crystal & symmetry & case & functional & formation energy per atom [eV per atom] \\
\hline
CuNiAlB$_{2}$ & Cmmm & 2/2 superlattice & DFT-r2SCAN & 0.01 \\
EuZnGe & P6$_{3}$/mmc & - & DFT-PBEsol & -0.63 \\